r2SCAN shifted to the HSE06 gap predicts that HgIr2O6 in #12 has a n(589 nm) at 5° from the a axis of 1.29, an index of refraction for b-polarized light (589 nm) of 1.95 and a RI at 589 nm (close to the ab-plane normal) of 1.67.

r2SCAN+rVV10 shifted to the HSE06 gap gives InSn2SbSe5 in #36 a refractive index for 589 nm light polarised parallel to the a-axis of 5.84, an index of refraction for b-polarized light (589 nm) of 4.57 and a real part of the refractive index for E ∥ c at 589 nm of 5.16.

r2SCAN+rVV10 shifted to the HSE06 gap predicts that PdGeSeS2 in #12 has a refractive index for 589 nm light polarised parallel to the a-axis of 2.81, an index of refraction for b-polarized light (589 nm) of 3.38 and a refractive index along c* at a wavelength of 589 nm of 3.39.

r2SCAN shifted to the HSE06 gap predicts that ordered Na0.5Li0.5LaTi2O6 in #1 has a refractive index for 589 nm light polarised at an angle of 48° to the b-axis of 2.24, a principal index of refraction at λ = 589 nm with vibration direction 27° from c of 2.28 and a refractive index for 589 nm light polarised at an angle of 45° to the b-axis of 2.32.